DFT results

formula  space group  system  functional  remark  result
corundum (Al2O3)  -  Zn_{Al}, overall spin moment 1 μB when the defect charge is 0, 0 μB when it is -1  HISS  -  mass-weighted displacement ΔQ between charge states 0 and -1 1.64 amu^½ Å; largest atom displacement on changing charge state, 0/-1 0.16 angstrom
protonolysis reaction Ti(CH3)Cl3(g) + N2H4(g) → Ti(NH2NH)(CH3)Cl2(g) + HCl(g)  -  -  PBE0-D3(BJ)//ωB97X-D3(BJ)  the same calculation in ωB97M-V missed its lab check on activation energies; the saddle lies below the separated products  enthalpy of activation at 298 K (singlet pathway, from separated reactants) -8.2 kJ mol⁻¹
cubic BAs  F-43m, no. 216  As_{B}–H_{i}, charge +1, C3v symmetry, local vibrational mode: the 2nd highest of 2, a bend or wag of H across its bond to As, 2-fold degenerate  RPBE at r²SCAN's lattice  the cell may be too small  vibrational wavenumber in the harmonic approximation using a cell with 64 sites and a single k point 1098 cm^-1
baddeleyite-type hafnium dioxide  -  Tc incorporated on the Hf sublattice, charge +2, spin 1/2, about C1 symmetry, nucleus: O with 1 Tc at 1.86 Å and 2 Hf at 2.23 to 2.27 Å, 1.86 Å from the atom with the most spin  r²SCAN on HSE06 geometries  -  ¹⁷O CQ -4.69 MHz; site spin magnetisation (Voronoi-cell integration) 0.055 electrons